[DFT-r2SCAN] zinc-blende SiGe (F-43m, #216), Ge_i, ordered alloy, q = +2 (remark: such values missed their lab check; one k-point can split like atoms by about 0.3 eV): Ge 2p XPS binding energy shift from the pristine host (initial-state approximation, one atom 0.0 Å away from the defect center) = 1.50 eV, initial-state contribution to the Ge 2p XPS binding-energy shift from the pristine crystal, averaged over 6 atoms 2.9 Å from the defect centre = 0.85 eV